When interstitial Ge in CoSi2 [Fm-3m] is calculated with optB86b-vdW on r2SCAN geometries (remark: not checked against measurements; a lower, disordered structure isn't counted; it pushes an atom of Co off its site), the solution energy of Ge relative to bulk Ge is 2.03 eV.